Formula  Space group  Case  Method  Remark  Result
missing O atom near the interface of a GeO2 film on Ge(001)  -  5.1 Å into the amorphous GeO2 from interface 2, total charge 0, reaction: Ge-Ge + a free H atom → Ge• + H-Ge, or a bridge of H  r2SCAN+rVV10  one path at one site in one model; a doubtful saddle; may include a change elsewhere in the stack; no saddle lies above both ends; not checked against measurements  transition-state energy relative to the neutral site plus a free H atom -0.20 eV
initially bare Al(100), after adsorbing 6.3 N per nm²  -  1.27 nm² cell  r2SCAN+rVV10  a rebuilt layer, which a real surface needn't reach; from a provisional projection  pre-modification mean ICOHP of the Al-Al back bonds that survive, at surface Al that becomes bonded to 1 added N -1.84 eV; final-state average ICOHP of the unbroken back bonds to Al of surface Al atoms having 1 added N neighbours -1.59 eV
F_Cu substitutional defect at the Σ5(310)[001] STGB in fcc Cu  -  one F atom per 0.20 nm² of GB area, tension normal to the GB at 0 K, lateral lattice parameters fixed, 40-site bicrystal, minimum width 3.6 Å, GB spacing 12 Å  DFT-PBEsol  not checked against measurements  gain in theoretical tensile strength over the clean boundary (negative if weakened) -27.1 %
(0001) face of hexagonal-phase La2O3 after hydroxylation, with OH at an areal density of 10.0 nm⁻²  -  surface O atom (bonded to 3 La, and to Mo of the adsorbate; 0.8 Å below the adsorbate-free surface's top heavy atom) beside intact adsorbed MoO2Cl2, at a coverage of 0.83/nm²  r2SCAN ΔSCF on r2SCAN+rVV10 geometries  its lab check passed, but had no case like this; one of several forms of this termination; the surface is metastable, as it has a lower form; partly dissociated, with a bond stretched by over 18%; the substrate's O line converged slowly; a bond of the surface opens  O 1s CLS in the initial-state approximation, relative to the substrate peak 1.63 eV
cubic iridium  Fm-3m  cleavage along a (111) plane doped with W at Ir sites, 3.91 W atoms/nm² (1 per 4 primitive surface cells), charge-neutral supercell, cleaved between atomic layers 2.22 Å apart  RPBE on rescaled r2SCAN geometries  not checked against measurements  change in unrelaxed cleavage energy per W atom with respect to the pristine crystal 0.63 eV; ideal cleavage strength (rigid separation, estimated at the opening where the r2SCAN stress peaks) 39.3 GPa; relative change in cohesive strength vs. the pure crystal (estimated at the r2SCAN peak-stress separation) 5.3 %
initially unpassivated rhodium (100) surface with fluorine adsorbed to an areal density of 10.5 atoms/nm²  -  simulation cell with a 1.15 nm² cross-section parallel to the surface  r2SCAN+rVV10  its electronic state is in doubt  number of severed backbonds in the slab cell 0
otherwise clean GaN(11-20)  -  reaction NH3(g) + C2H5* → NH2* + C2H6(g) (exchange with a surface group; the molecule's H atom bonds to the surface group's C atom, and the rest of the molecule stays on the surface) at a surface Ga atom, a neighbouring N bears H, 1.14 nm² cell  r2SCAN+rVV10  -  change in activation energy on including ZPE, with the adsorbed state as the initial state -0.17 eV; ZPE contribution to the saddle-point energy relative to the separated reactants -0.04 eV; zero-point energy correction to the adsorption energy before reaction 0.13 eV; ΔZPE of reaction (separated reactants → separated products) 0.02 eV
Ga-Zn-O in the amorphous phase (Ga:Zn at. ratio 1:5)  -  O atom (bonded to 4 Zn at 1.94 to 1.97 Å), quenched structure 7, no defects  DFT-r2SCAN  such values missed their lab check; a learned potential made the glass  ¹⁷O NMR quadrupolar coupling parameter C_Q 1.62 MHz; quadrupolar asymmetry 0.60
amorphous In-Ga-Zn oxide (In:Ga:Zn = 1:2:1)  -  O atom (bonded to 2 Ga and 1 Zn; 3.70 Å from the defect) at interstitial H (charge +1; as a hydroxyl; nearest metals Ga at 2.4 Å, Ga at 2.4 Å, Zn at 2.6 Å, Zn at 2.7 Å and In at 2.8 Å)  HSE06 on r2SCAN geometries  such values missed their lab check; a learned potential made the glass  ¹⁷O NMR quadrupolar coupling parameter C_Q 5.73 MHz
amorphous HfSiO4  -  reaction Si-O + H2S → Si-SH + H-O of one molecule with one Si-O bond, mean over 2 typical bonds  PBE0-D3(BJ) on r2SCAN+rVV10 geometries  barely checked against measurements; a learned potential made the glass; probably about 0.2 eV too low, to judge by coupled cluster on molecules; the search is unsure in glasses with a metal; the molecule may have easier ways to react; at some sites a higher saddle may lie on the way  reaction barrier measured from the free molecule and the empty glass 2.17 eV; E_TS − E(lowest state of the molecule beside the bond) 2.21 eV
isolated Nb adatom on Mg(0001)  -  -  RPBE  the same calculation in r2SCAN+rVV10 missed its lab check on barriers  ΔE_hop, easy direction 0.044 eV
CO2/wurtzite ZnO(10-10) adsorption system, fluorinated surface with 11.9 fluorine atoms/nm²  -  associative (non-dissociative) adsorption at 0.75 nm⁻²  rev-vdW-DF2//r2SCAN+rVV10  not checked against measurements; the surface is metastable, as it has a lower form  adsorbate binding energy E_b (more negative = stronger binding) -0.21 eV
the reaction MoH2Cp2* → MoH2(cyclo[CCHCHCHCH])(Cp)* + H* on Mo/Si-terminated tetragonal MoSi2(110)  -  -  rev-vdW-DF2  this method missed its lab check  forward activation barrier from the adsorbed reactant 0.43 eV; E_a,app (from the gas-phase reactant) -2.40 eV
amorphous form of Ga2O3  -  O atom (bonded to 2 Ga; 3.75 Å from the defect) at interstitial H (charge -1; as a hydroxyl; nearest metals Ga at 2.4 Å, Ga at 2.5 Å, Ga at 2.7 Å, Ga at 2.7 Å and Ga at 2.8 Å)  DFT-r2SCAN  such values missed their lab check; a learned potential made the glass; metals trap two of the electrons  ¹⁷O NMR quadrupolar coupling parameter C_Q -5.69 MHz; quadrupolar asymmetry 0.26
H-transfer step AlH(N(CH3)2)* → Al(N(CH3)2)* + H* on the Al-terminated Ni2Al3(10-11) surface  -  -  rev-vdW-DF2  this method puts whole depositions too far uphill  reaction energy relative to isolated adsorbed species, without coadsorbate interactions 0.09 eV
rhombohedral lanthanum aluminate  R-3c  defect pair of a La vacancy and H at an interstitial site, charge -2, C2 symmetry, local vibrational mode: the highest of 2, mainly a stretch of O-H  PBEsol at r2SCAN's lattice  -  ω_harm 3568 1/cm
wurtzite aluminum nitride  -  defect pair of a Mg substitutional on Al and an Al vacancy, spin magnetic moments of 3 and 2 μB in charge states -1 and -2, respectively  DFT-r2SCAN  the spin is unsure; the pair isn't bound at some charges  ΔQ (-1/-2) 0.91 amu^½ Å; largest shift in atomic position between the relaxed -1 and -2 charge states 0.08 angstrom
GaN, layered hexagonal, buckling suppressed by constraint, cation-site dopants Zn (8.33%) and Hf (8.33%)  -  in-plane cell vectors of the wurtzite phase's (0001) plane scaled by +2% biaxial strain, one special quasi-random Ga40Zn4Hf4N48 cell  DFT (LDA)  not checked against measurements  a 3.257 angstrom; c 4.804 angstrom
RuSi  Pm-3m  Hf migration by the vacancy mechanism, on Ru's site, paired with a vacancy of Ru  DFT-r2SCAN  this method missed its lab check; may not be converged with the cell's size; an upper bound  Q at fixed vacancy concentration 3.00 eV
SiC (polytype 4H, P63mc) with 3.8×10²⁰ cm⁻³ of Al impurities at 0.781% occupancy of the C sublattice  -  neutral dopant in a periodic supercell, quasi-cubic site with 4 Si neighbors, undoped r2SCAN lattice parameters, 3m site symmetry, without SOC  DFT-r2SCAN  not checked against measurements; another form is close in energy, and other methods may prefer it  energy shift of the lowest minority-spin split CBM level relative to the undoped host -0.001 eV; spectral wt. (lowest CB-edge sublevel, minority spin) 63 %; energy shift on doping of the second-lowest component of the split conduction band minimum in the minority-spin channel 0.041 eV; spectral weight of the 2nd-lowest sublevel of the split CB edge for minority spin 28 %
a single Zn adatom on bare ZrN(100)  -  -  r2SCAN+rVV10  the program warned about an electronic state  shortest distance to an N atom at the transition state of the lowest-barrier hop 2.96 angstrom; Δz from the clean surface's topmost atom, at the saddle point of the hop with the lowest activation energy 2.41 angstrom; net atomic charge from Bader analysis at the saddle of the easiest hop -0.32 e; unsigned Hirshfeld spin moment of the adatom in the transition state for the easiest hop 0.20 μB
4H-silicon carbide  -  Be substitutional on Si, 4H polytype, charge -1, spin 1/2, on the hexagonal site of Si, about Cs symmetry, nucleus: C with 1 Be at 1.83 Å and 3 Si at 1.84 to 1.85 Å, 3.23 Å from the atom with the most spin  DD-PBE0 on HSE06 geometries  -  ¹³C isotropic hyperfine parameter a_iso 6.33 MHz; b(¹³C) (where A∥ = a + 2b) 3.54 MHz; Voronoi spin population of the atom 0.031 electrons
oxidative attack of H2O2 on the Si–Si bond of the SiGe model cluster Si(OH)3-Si(SiH3)2GeH3 in aqueous solution  -  3 extra explicit H2O, [etchant] = 1 M, multistep oxidation pathway  r2SCAN-D4/SMD//B3LYP-D4  this method missed its lab check  Gibbs free energy barrier at 25 °C (largest rise from the reactants or any preceding minimum) 55.6 kJ/mol; decadic logarithm of the Eyring–Polanyi rate per bond in s⁻¹ at 25 °C with etchant at 1 mol dm⁻³ 3.1
aqueous cleavage of the Si-O bond of Si-OH at a corner of the cube Si8O12, whose other corners bear H (a cluster model of SiO2) by water  -  +3 explicit H2O, pure H2O, associative, not the lowest path found  ωB97M-V/C-PCM//B3LYP-D4  this method missed its lab check  Gibbs free energy barrier at 25 °C (largest rise from the reactants or any preceding minimum) 110.5 kJ/mol
interstitial O in a-InGaZnO4 cooled at a rate of 270 K ps⁻¹  -  averaged over sites  DFT-r2SCAN  a learned potential made the glass; not checked against measurements; it may sooner change its charge at most sites; a lower hop is often missed  lowest single-hop barrier (charge 0, the O-O bond passes to another pair of O) 1.01 eV
gas-phase reaction BH2N(C(CH3)(NCH3))(CH3) → CH3NC(CH3)NCH2 + BH3  -  -  transition-state theory on CCSD(T)//PBE0-D3(BJ) with Lindemann falloff  the same calculation in ωB97M-V missed its lab check on main-group rates; the saddle lies below the separated products  log10 of the upper-bound first-order rate constant (s⁻¹) at 300 °C under 100 Pa of N2 -4.6
In-Zn-O in the amorphous phase (In:Zn at. ratio 5:1)  -  O atom (of a hydroxyl; neighbours Zn at 1.91 Å (which has 5 O), In at 2.10 Å (5 O); H at 1.005 Å; 1.0 Å from the defect) at interstitial H (charge -1; as a hydroxyl; nearest metals Zn at 2.3 Å, Zn at 2.6 Å, In at 2.7 Å, In at 2.7 Å and In at 3.0 Å)  HSE06 on r2SCAN geometries  such values missed their lab check; a learned potential made the glass; it may ionize in a larger cell; metals trap two of the electrons, and in HSE06 such forms are almost never as stable as charge +1; includes a lasting rearrangement of the glass; the sign means little, as η is near 1  ¹⁷O NMR quadrupolar coupling parameter C_Q -4.83 MHz; quadrupolar asymmetry 0.91
a shorted capacitor of wurtzite GaN (0001) between LaO-ended LaNiO3(001) electrodes  -  8 cation planes thick, cubic perovskite LaNiO3 strained to fit the film, single domain  r2SCAN+rVV10  not checked against measurements; an electrode reconstructed; an interface reacted  mid-film out-of-plane polarization as a fraction of the bulk value 98 %
amorphous In-Ga oxide (In:Ga = 2:1)  -  Ga atom (bonded to 4 O at 1.84 to 1.91 Å), defect-free, quenched sample 8  HSE06 on r2SCAN geometries  such values missed their lab check; a learned potential made the glass  nuclear quadrupole coupling constant C_Q of ⁷¹Ga 12.0 MHz
amorphous Ta2O5 surface at a coverage of 4.7 OH per nm²  -  O atom (in C4H14N2OZr; bonded to H and Zr; accepting an H bond from O, donating an H bond to O) of the adsorbed product of the step O-Zr(NMe2)3* + H2O → O-Zr(NMe2)2(OH)* + HNMe2 (earlier: Zr(NMe2)4 binds at O-H and loses NMe2 as HNMe2), at a coverage of 0.79/nm²  r2SCAN ΔSCF on r2SCAN+rVV10 geometries  its lab check passed, but had no case like this; one small patch, and a learned potential made the glass; the surface is metastable, as it has a lower form; one NMe2 had taken a further hydrogen beforehand, which the equation doesn't show; the product may have lower forms  O 1s binding energy (referenced to the vacuum level of the adsorbate-free surface, calibrated to one measured line) 536.02 eV; O 1s BE shift from the substrate signal 0.79 eV; O 1s CLS in the initial-state approximation, relative to the substrate peak -0.10 eV; final-state contribution to the O 1s core-level shift relative to the substrate peak 0.89 eV
AlN (P63mc) with Bi on 2.78% of the N sites (1.3×10²¹ cm⁻³)  -  periodic array of neutral dopants, at the undoped r2SCAN lattice  DFT-r2SCAN  not checked against measurements  mean lattice strain Δa/a on cell relaxation 1.182 %; relative c-axis expansion expected on cell optimization 1.072 %; linear strain transverse to c on releasing the cell constraint 1.237 %; linear lattice strain per unit dopant concentration 8.86 Å³; calculated band gap change due to dopant-induced lattice strain alone -0.333 eV
hydroxylated m-HfO2(-111) with terminal and bridging OH coverages of 2.3 and 2.3 nm⁻²  -  surface Hf atom (bonded to 6 O, and to O of the adsorbate; 1.9 Å below the adsorbate-free surface's top heavy atom; one of 4 alike) beside intact adsorbed Cr(CO)6, at a coverage of 0.76/nm²  r2SCAN ΔSCF on r2SCAN+rVV10 geometries  its lab check passed, but had no case like this; a bond of the surface opens; less sure, as electrons probably drifted into a level that the hole pulls down; less sure for a transition metal in a compound  Hf 4f7/2 BE shift from the substrate signal 0.08 eV; final-state contribution to the Hf 4f7/2 core-level shift relative to the substrate peak 0.03 eV